Calculated properties

Pca2_1 ZrO2 (100) slab in vacuum (6 cation layers), c is the polar axis, 1×2 cell, bare, 1 Nb substituting Zr plus 1 N substituting O per 51 Å² cell, in the outermost cation layer / r2SCAN+rVV10 (remark: not checked against measurements) / nearest Nb–N separation: 1.90 Å / avg. bond-vector change (far from dopants): 0.01 Å